First-principles data

the gas-phase reaction Pt(Me-amd)2 → Pt(Me-amd) + Me-amd, Me-amd: N,N'-dimethylacetamidinato by CCSD(T)//PBE0-D3(BJ) (remark: not checked against measurements; the program warned about an electronic state) → bond dissociation enthalpy (BDE) at 298 K 487.8 kJ mol⁻¹
the gas-phase reaction MoCl3 → MoCl2 + Cl by ωB97M-V//PBE0-D3(BJ) → bond dissociation enthalpy (BDE) at 298 K 383.2 kJ mol⁻¹, G(products) − G(reactants) at 298 K and 1 bar 343 kJ mol⁻¹, G(products) − G(reactants) at 500 K and 1 bar 315 kJ mol⁻¹, G(products) − G(reactants) at 700 K and 1 bar 287 kJ mol⁻¹
gas-phase reaction Zr(NMe2)4 → Zr(NMe2)3 + NMe2 by CCSD(T)//PBE0-D3(BJ) (remark: not checked against measurements) → bond dissociation enthalpy (BDE) at 298 K 369.7 kJ mol⁻¹
gas-phase reaction AlH2(SiMe3) → AlH2 + SiMe3 by ωB97M(2)//PBE0-D3(BJ) (remark: not checked against measurements) → bond dissociation enthalpy (BDE) at 298 K 286.0 kJ mol⁻¹
gas-phase reaction BCl2(NH2) → BCl(NH2) + Cl by ωB97M(2)//PBE0-D3(BJ) (remark: not checked against measurements) → bond dissociation enthalpy (BDE) at 298 K 506.9 kJ mol⁻¹
gas-phase reaction SiF3(hmds) → SiF3 + hmds, hmds: bis(trimethylsilyl)amido by ωB97M-V//PBE0-D3(BJ) (remark: not checked against measurements) → bond dissociation enthalpy (BDE) at 298 K 529.9 kJ mol⁻¹, G(products) − G(reactants) at 298 K and 1 bar 466 kJ mol⁻¹, G(products) − G(reactants) at 500 K and 1 bar 423 kJ mol⁻¹, G(products) − G(reactants) at 700 K and 1 bar 380 kJ mol⁻¹
gas-phase reaction Fe(iPrCp)2 → Fe(iPrCp) + iPrCp by ωB97M-V//PBE0-D3(BJ) (remark: not checked against measurements; unsure, as CCSD(T) disagrees; a ground state's spin is unsure) → bond dissociation enthalpy (BDE) at 298 K 427.9 kJ mol⁻¹, G(products) − G(reactants) at 298 K and 1 bar 349 kJ mol⁻¹, G(products) − G(reactants) at 500 K and 1 bar 294 kJ mol⁻¹, G(products) − G(reactants) at 700 K and 1 bar 239 kJ mol⁻¹
gas-phase reaction IrCp(CO)(thf) → IrCp(CO) + THF, thf: tetrahydrofuran by CCSD(T)//PBE0-D3(BJ) (remark: not checked against measurements; a ground state's spin is unsure) → bond dissociation enthalpy (BDE) at 298 K 117.6 kJ mol⁻¹